Computed values

reaction Ti(N(CH3)2)2Cl2* → Ti(CH3NCH2)(N(CH3)2)Cl2* + H* on Al-terminated γ-TiAl(110) precovered with 3.7 N(CH3)2 per nm², lateral cell area: 1.37 nm² by RPBE//rev-vdW-DF2 (remark: may include the slab's own magnetism; the program warned about an electronic state; no saddle was found on the path; the reactant is unbound in this method, so this means little) => ΔE<sub>max</sub> of the proposed path vs. adsorbed reactant 1.63 eV
gaseous TiI2, name: titanium diiodide by binary-encounter-Bethe (BEB) theory on G0W0 levels//ωB97X-D3(BJ) (remark: not checked against measurements) => maximum total EI cross section 15.2 Å², energy of the electron-impact ionisation cross-section maximum 54 eV
amorphous Ga2O3, O atom (bonded to 3 Ga at 1.82 to 2.09 Å) (the lower in coupling of 2 such), defect-free, quenched sample 6 by HSE06 on r2SCAN geometries (remark: such values missed their lab check; a learned potential made the glass) => C_Q(¹⁷O) 4.54 MHz
2H-MoS2 [P63/mmc], Cl on S's site, net spin 0 μB at charge +1 and 1 μB at charge 0 by HISS (remark: such barriers missed their lab check, and real ones can be far lower) => classical activation energy for hole capture at charge 0, from the CC diagram 0.11 eV
NH<sub>3</sub>* + F* → NH<sub>2</sub>* + HF* reaction on the tetragonal polymorph of MoSi<sub>2</sub>, (110) surface, Mo/Si-terminated by harmonic transition-state theory on rev-vdW-DF2 (remark: this method missed its lab check on barriers) => 200 °C forward rate constant per site at unit coverages, log10(k/s⁻¹) -0.7, 300 °C forward rate constant per site at unit coverages, log10(k/s⁻¹) 1.5, 400 °C forward rate constant per site at unit coverages, log10(k/s⁻¹) 3.0, lg(k<sub>rev</sub>/s⁻¹) at 300 °C, site-normalised, unit coverages 10.2
Ag solute at the CSL-matched Cu(111)‖W(110) interface, substituting on the most compressed Cu site, solute coverage 1 atom/1.11 nm², coincidence of 10:8 surface cells, twist angle 5.3°, in-plane strain in W of -0.3% and -2.3% by r2SCAN (remark: not checked against measurements; an idealized interface, with no sites tried inside the W) => solute segregation energy, referenced to a substitutional site in bulk Cu (negative values favour segregation) 0.01 eV
AlN:Ge (P63mc, [Ge] = 3.0×10²¹ cm⁻³, 6.25% of Al sites), neutral dopants on a regular lattice, r2SCAN cell of the dopant-free crystal, SOC off by LAK on r2SCAN geometries (remark: not checked against measurements; its carriers are neither clearly free nor bound) => total magnetization per dopant atom 0.61 μB, magnetisation projected onto the Ge atom 0.19 μB, magnetic moment on the nearest neighbors of Ge 0.26 μB
A-La<sub>2</sub>O<sub>3</sub>, C dopant on an O site (C<sub>O</sub>), total magnetic moment 0 μB for q = +6 and 1 μB for q = +5, metastable configuration at q = +6 by HISS (remark: one charge is never the lowest (negative U); an unsure charge correction; the host also self-traps holes; such values missed their lab check) => classical (Franck-Condon) emission energy for radiative hole capture at charge +5 0.99 eV, vertical photoionization energy for hole emission from charge state +6 5.10 eV
one H atom captured in an O vacancy in a-InHfZnO_x (In:Hf:Zn = 3:1:2), E<sub>F</sub> − E<sub>CBM</sub> = 0, vs. ½O<sub>2</sub> and ½H<sub>2</sub> by r2SCAN (remark: a learned potential made the glass; not checked against measurements) => site-to-site standard deviation of the formation energy in charge state +1 0.26 eV
Hf<sub>2</sub>Si<sub>2</sub>O<sub>5</sub>N<sub>2</sub> glass, reaction Si-O + H2 → Si-H + H-O of one molecule with one Si-O bond, at one representative 1.66 Å bond, attacked Si coordinated to 2 O and 2 N, leaving O coordinated to 1 Si and 2 Hf at 92° and 97° to that bond by PBE0-D3(BJ) on r2SCAN+rVV10 geometries (remark: the same calculation in r2SCAN+rVV10 missed its lab check on reaction energies; a learned potential made the glass; other bonds change too; the search is unsure in glasses with a metal) => overall reaction energy from the free gas molecule and guest-free glass to the product (negative if downhill) 1.84 eV
gas-phase reaction NbCl5(PH3) → NbCl5 + PH3 by a collision-limit estimate on ωB97M-V//PBE0-D3(BJ) (remark: not checked against measurements) => maximum possible log10 k∞ at 200 °C, k∞ in s⁻¹ 11.3, maximum possible log10 k∞ at 300 °C, k∞ in s⁻¹ 12.3
dissociation of SiH<sub>3</sub>CH<sub>3</sub>* into CH<sub>3</sub>* and SiH<sub>3</sub>* on the Si-terminated NbSi<sub>2</sub>(10-12) slab precovered by N(CH<sub>3</sub>)<sub>2</sub> at 3.9 per nm², lateral cell area: 1.53 nm² by rev-vdW-DF2 (remark: this method missed its lab check on clean surfaces' barriers; the surface itself rearranges; the layer rearranges into a higher form than its reference, and a lower one may exist) => E<sub>TS</sub> − E(separately adsorbed products) 2.17 eV, energy of the activated complex relative to the reactant in the gas phase 1.75 eV
CH<sub>2</sub>C(CH<sub>2</sub>)N* → CH<sub>2</sub>C(CH)N* + H* on η2-CuAl(001) (Al/Cu-terminated, axis convention b < c < a) by harmonic transition-state theory on r2SCAN+rVV10//rev-vdW-DF2 (remark: the same calculation in rev-vdW-DF2 missed its lab check on barriers; the surface itself rearranges) => lg(k<sub>rev</sub>/s⁻¹) at 300 °C, site-normalised, unit coverages 6.3
InGaZnO<sub>4</sub> in the amorphous phase, interstitial H (charge 0; as H on metal; nearest metals Zn at 2.0 Å, Ga at 2.3 Å, Ga at 2.5 Å, Zn at 2.6 Å and Zn at 2.7 Å) by HSE06 (remark: not checked against measurements; a learned potential made the glass; the structure isn't a minimum in HSE06) => energy of this form relative to the mean of the charge states either side, positive when it is never stable, counting only the hydride at -1 2.15 eV
H-covered GaN(0001), reaction Zn(C2H5)2(g) + H* → ZnC2H5* + C2H6(g) (exchange with a surface group; the molecule's C atom bonds to the surface group's H atom, and the rest of the molecule stays on the surface) at a surface Ga atom, H on three top atoms in four, 1.05 nm² cell by rev-vdW-DF2//r2SCAN+rVV10 (remark: not checked against measurements) => E<sub>ads</sub> of the unreacted molecule (negative = bound) -0.88 eV, energy of reaction between isolated reactants and isolated products -1.02 eV
amorphous In-Ga-Zn-O (In:Ga:Zn = 3:1:1), H atom (of a hydroxyl; nearest O at 0.982 and 1.97 Å; its O has Ga at 1.99 Å (which has 6 O), In at 2.21 Å (5 O), In at 2.51 Å (6 O)) at interstitial H (charge +1; as a hydroxyl; nearest metals Ga at 2.4 Å, In at 2.6 Å, In at 2.7 Å, Zn at 2.8 Å and In at 3.0 Å) by LAK on r2SCAN geometries (remark: such values missed their lab check, which had only other elements; a learned potential made the glass) => ²H C_Q 0.241 MHz, asymmetry parameter of the nuclear quadrupole interaction 0.10